First-principles data

compound & symmetry & system & method & remark & result \\
\hline
U2CoPtGa & Pmc21 & - & PBEsol+SOC & - & magnetization M 0.1 μ_B/atom \\
Fe5CoPd4 & Cmmm & - & PBEsol+DMFT & - & max. long-lived d moment (PM state) 2.677 μB; maximum equal-time d-shell moment 2.848 μB \\
Cd5S2Se2Te & P-1 & - & LDA & - & calculated band gap Eg 0.0 eV \\
C5H5ClIN & P21/m & -2.25% [001] uniaxial strain, lateral dimensions fixed & HSE06+D3 & - & mean distance to the closest neighbouring atom 1.241 Å; shortest center-to-vertex distance in the N coordination polyhedron 1.046 Å; maximum first-shell N–neighbour separation r_max 1.046 Å \\
Sr2Pb3O8 & C2/m & - & MACE-MPA-0 (machine-learned potential) & - & B0 87 GPa \\
Mo4Cr3WMn4In4 & P-43m & - & r2SCAN & doubtful & magnetization M 1.3 μ_B/atom \\
Ti3MoCo2Si3 & Amm2 & under biaxial strain of -2% in the (001) plane & MACE-MPA-0 (machine-learned potential) & - & strain energy 11.21 meV atom⁻¹; avg. in-plane stress (+ = tension) -6.809 GPa \\
PbCd4Te5 & R3m & - & TASK & doubtful & reciprocal of the direction-averaged inverse hole effective mass 0.432 mₑ \\